DFT results

RPBE//rev-vdW-DF2 predicts that the bond scission of adsorbed SiHBr<sub>3</sub> that gives SiHBr<sub>2</sub>* and Br* on molybdenum (110) (remark: it probably has a faster way to split; the reactant is unbound in this method, so this means little) has an E<sub>TS</sub> − E<sub>IS</sub>, with the adsorbed reactant as initial state of 0.02 eV.

ωB97M-V//ωB97X-D3(BJ) predicts that gaseous Ir(NH2)3 (name: triamidoiridium) has a spin multiplicity of the ground state of 1.

r²SCAN+rVV10 gives one iron atom on an unsupported 1H-MoS<sub>2</sub> monolayer with two neighbouring columns of sulfur removed (as adsorbed) (remark: this method missed its lab check) a distance of the atom from the monolayer mid-plane of 1.69 Å.

rev-vdW-DF2 predicts that an ordered monolayer of the thiol C12H26S (R-SH → RS* + ½ H2, R = dodecyl) on bare Ag(111) surface (5.56 molecules per square nanometre, with 2 in the computational cell) (remark: not checked against measurements) has a Φ<sub>bare</sub> of 4.77 eV.

HSE06 gives a nearest-neighbor Zn<sub>In</sub>–H<sub>i</sub> pair in bixbyite In<sub>2</sub>O<sub>3</sub> (charge +1, spin 1/2, on the In site with 6 O at a mean 2.19 Å, about C1 symmetry, nucleus: Zn with 4 O at 1.97 to 2.12 Å, part of the defect, 2.61 Å from the atom with the most spin) (remark: the isotropic part lacks core polarization) a principal component of A(⁶⁷Zn) with the smallest absolute value of -17.6 MHz, a ⁶⁷Zn principal hyperfine coupling constant (intermediate in magnitude) of -21.3 MHz and a ⁶⁷Zn A-tensor principal value (largest by magnitude) of -22.2 MHz.

RPBE on rescaled r²SCAN geometries gives C<sub>i</sub> in Ni<sub>2</sub>Si (nickel silicide) in Pnma (lowest-energy site, C coordinated by 2 Si and 4 Ni, C referenced to diamond) (remark: not checked against measurements) an energy of solution ΔE<sub>sol</sub> (ZPE not included) of 2.61 eV.

r²SCAN+rVV10 predicts that MeNHNH2 adsorbed on α-cristobalite SiO2(101) with 4.9 single silanols per nm² (molecular adsorption, coverage 0.61 nm⁻²) has a Q<sub>Bader</sub>(adsorbate), net of 0.12 e and a vacuum level shift upon adsorption of -0.64 eV.

r²SCAN+rVV10 gives the reaction FC6H4NH2 → C6H5FN* + H* (by C-H scission) on clean Cu(111) surface (0.88 nm² periodic slab model) (remark: not checked against measurements) a reaction energy to the adsorbed products, relative to the separated reactants of -0.52 eV.

r2SCAN predicts that Mg on Ta's site in amorphous Ta2N (mean over sites) (remark: not checked against measurements; a learned potential made the glass; sites were chosen for an easy hop of the host's atom) has a vacancy binding energy, E<sub>b</sub>, with a neighbouring Ta vacancy (positive if attractive) of 0.44 eV.

ωB97M-V//ωB97X-D3(BJ) gives the gas-phase dissociation TeH(OMe) → TeH + OCH3 (remark: not checked against measurements) a bond strength (BDE, 0 K) of 1.92 eV.

LAK on r²SCAN geometries gives an O atom (bonded to 3 In; 3.92 Å from the defect) at an O vacancy (charge 0; the missing O was bonded to 4 In; nearest metals In at 1.9 Å, In at 2.1 Å, In at 2.3 Å, In at 3.0 Å and Ga at 3.2 Å) in amorphous InGaO_x (In/Ga = 3/1) (remark: such values missed their lab check; a learned potential made the glass; it may ionize in a larger cell) a C_Q(¹⁷O) of 3.61 MHz.

HSE06 predicts that a triply Si-backbonded Si dangling-bond defect with additional F close to where SiO<sub>2</sub> meets the (001) face of silicon (depth in Si = 0.8 Å, relative to interface 2) (remark: one site in one model) has a total spin magnetization in charge state 0 of 0.00 μB, a d(F–Si), shortest bond of the F atom, q = 0 of 1.606 Å and an IAO partial charge on F (charge state 0) of -0.53 e.

a collision-limit estimate on ωB97M-V//PBE0-D3(BJ) predicts that the gas-phase reaction GeH3Br → GeH2Br + H (remark: not checked against measurements) has an upper limit of log10 k∞ (k∞ in s⁻¹) at 200 °C of -20.4, an upper limit of log10 k∞ (k∞ in s⁻¹) at 300 °C of -13.8 and an upper limit of log10 k∞ (k∞ in s⁻¹) at 400 °C of -9.2.

r²SCAN + T-matrix and Boltzmann transport predicts that Si<sub>Ga</sub> in corundum-type Ga<sub>2</sub>O<sub>3</sub> (net charge +1 per defect, number density 1 x 10^20/cm^3, scattering by free charge carriers excluded) (remark: this method missed its lab check on dopants that give free carriers; the defect's scattering is probably a little low) has a mean phonon scattering rate at 1.5 THz due solely to defect-induced IFC changes of 0.35 ns⁻¹, a mean phonon scattering rate at 2 THz due solely to defect-induced IFC changes of 1.7 ns⁻¹, a mean phonon scattering rate at 3 THz due solely to defect-induced IFC changes of 25 ns⁻¹, a mean phonon scattering rate at 4 THz due solely to defect-induced IFC changes of 53 ns⁻¹, a mean phonon scattering rate at 6 THz due solely to defect-induced IFC changes of 28 ns⁻¹ and a mean phonon scattering rate at 8 THz due solely to defect-induced IFC changes of 55 ns⁻¹.

ωB97X-D3(BJ) gives gaseous MoF2Cl3⁻ (triplet, anion of: trichlorodifluoromolybdenum) a distance between the central Mo atom and a coordinating F atom of 1.854 Å, a length of the shortest bond between central Mo and ligand Cl of 2.275 Å, a longest center-to-ligand Mo–Cl distance of 2.390 Å, a smallest Cl–Mo–Cl valence angle of 92 degrees, a largest chlorine–molybdenum–chlorine bond angle of 177 degrees and a smallest ∠(Cl–Mo–F) of 89 degrees.

HSE06 on r²SCAN geometries predicts that an O atom (bonded to 2 In and 2 Zn; 2.27 Å from the defect) at interstitial H (charge +1; as a hydroxyl; nearest metals Zn at 2.3 Å, Zn at 2.5 Å, In at 2.5 Å, In at 2.7 Å and In at 2.9 Å) in amorphous In-Ga-Zn oxide (In:Ga:Zn = 5:1:6) (remark: such values missed their lab check; a learned potential made the glass) has a C_Q(¹⁷O) of -2.60 MHz.

ωB97X-D3(BJ) predicts that gaseous Pd(OAc)⁻ (singlet, rearranged, anion of: (acetato)palladium) has a zero-point energy E<sub>ZP</sub> of 1.362 eV, a lowest vibrational frequency in the harmonic approximation of 66 cm^-1 and a highest harmonic frequency ω<sub>max</sub> of 3136 cm^-1.

RPBE//rev-vdW-DF2 gives CH3OH adsorbed on Rh(111) precovered with 1.9 acac per nm² (1.57 nm² cell, acac: acetylacetonate) (remark: the same calculation in rev-vdW-DF2 missed its lab check on clean surfaces; the clean surface's cell may differ in width) a weakening of adsorption relative to the clean surface (positive if weaker) of -0.02 eV.

r²SCAN+rVV10 predicts that tetragonal P42/nmc ZrO<sub>2</sub> with Al substituting 12.5% of the cation sites and charge-compensating vacancies on 3.12% of the O sites (zero pressure, one Zr<sub>28</sub>Al<sub>4</sub>O<sub>62</sub> SQS) (remark: not checked against measurements; the tetragonal cell is distorted, and is tetragonal only on average) has a shortest cell edge in the pseudocubic setting of 5.047 Å, a pseudocubic lattice parameter b<sub>pc</sub>, with a<sub>pc</sub> ≤ b<sub>pc</sub> ≤ c<sub>pc</sub> of 5.078 Å and a longest pseudocubic axis of 5.155 Å.

r2SCAN gives interstitial O in non-crystalline Ga-Zn oxide of metal ratio Ga:Zn = 1:5 (site optimized at q = 0 to a peroxide unit, with Zn neighbors 1.93 and 2.08 Å from one O and 1.94 and 1.98 Å from the other) (remark: a learned potential made the glass; not checked against measurements, and a related check on crystals missed; a single hole may be bound too weakly; one site in one model; includes a lasting rearrangement of the glass; a lower form of another sort isn't counted; the holes would rather be in the valence band) a (-/2-) charge transition level below the CBM of 1.51 eV and a (-/2-) charge transition level above the VBM of -0.19 eV.

HSE06 on r²SCAN geometries predicts that an O vacancy holding one H (charge 0; as H on metal; the missing O was bonded to 3 Ga; nearest metals Ga at 1.6 Å, Ga at 2.1 Å, Ga at 2.1 Å, Zn at 3.4 Å and Ga at 3.5 Å) in amorphous GaZnO_x (Ga/Zn = 2/1) (remark: not checked against measurements; a learned potential made the glass; this form is never the stable one in HSE06) has an rms EPR linewidth ΔB<sub>rms</sub> (whole pattern, In, Ga and H hyperfine structure) of 67.3 mT, a residual In, Ga and H hyperfine-induced ESR width without the dominant nucleus (SD of the full spectrum about its centre) of 51.6 mT and a spin participation ratio (as a fraction of a cell of about 170 atoms) of 0.050.

LDA predicts that polar orthorhombic (Pca2_1) HfO<sub>2</sub>, Al on 12.5% of cation sites, Ge on 6.25% of cation sites, compensating O vacancies on 3.12% of O sites (zero stress, one Hf<sub>26</sub>Al<sub>4</sub>Ge<sub>2</sub>O<sub>62</sub> SQS supercell, coherent switching path through the t-phase) (remark: not checked against measurements; the polar phase is strongly distorted; the tetragonal structure is distorted) has a switching barrier E<sub>b</sub> of 40.0 meV per formula unit, an E<sub>reversed</sub> − E<sub>initial</sub> (dopants fixed in place) of 22.6 meV per formula unit and a half the switched polarization along c of 35.5 μC cm⁻².

r2SCAN gives HfO<sub>2</sub>:Ca (Pca2₁, 3.12% cation-site substitution, 1.56% of O sites vacant for charge balance) (uniform switching through the tetragonal structure, (001) film, ε<sub>biax</sub> = +2%, one quasirandom Hf<sub>31</sub>CaO<sub>63</sub> cell) (remark: not checked against measurements; the tetragonal structure is no minimum here, so the path may pass by others) an E<sub>reversed</sub> − E<sub>initial</sub> (dopants fixed in place) of 12.1 meV per formula unit and a half the switched polarization along c of 40.0 μC cm⁻².

r2SCAN predicts that Mo<sub>Ga</sub> in hexagonal GaN (charge +3, atom: Ga with 4 N at 1.91 to 2.08 Å, 3.3 Å from the defect) has a net Bader charge on Ga in the ground state of 1.62 e and a shift in the QTAIM atomic charge of Ga from its value in the defect-free crystal of 0.01 e.